According to DFT (r2SCAN), orthorhombic Ba2SrAg (0 1 0) in Pnma (5.5 Å thick film) has a ⟨d_NN⟩ of 3.330 Å, a slab thickness between the outermost nuclei of 4.039 Å and a closest atom–atom distance of 3.303 Å.

At the DFT (r2SCAN) level, cubic Sc2RuCo (1 1 0) in Fm-3m (4.4 Å thick film) shows a ⟨d_NN⟩ of 2.575 Å, a slab thickness between the outermost nuclei of 2.561 Å and a closest atom–atom distance of 2.568 Å.

According to DFT (r2SCAN), gamma-lithium iron(III) oxide (0 0 1) (8.1 Å thick film) has a ⟨d_NN⟩ of 2.008 Å, a slab thickness between the outermost nuclei of 6.638 Å and a closest atom–atom distance of 1.952 Å.

According to hybrid DFT (HSE06), rhombohedral Pb2Cd2SnSe5 (1 0 0) in R-3m (10.7 Å thick film) has a ⟨d_NN⟩ of 2.712 Å, a slab thickness between the outermost nuclei of 10.84 Å and a closest atom–atom distance of 2.535 Å.